formula	space group	theory	D_calc [g/cm³]	average nearest-neighbor distance [Å]	unit-cell parameter a [Å]	c lattice constant [Å]	mean interatomic distance between sulfur and its 4 nearest neighbouring atoms [Å]
HgZnS2	R3m	DFT (PBE)	5.852	2.417	4.029	19.99	2.483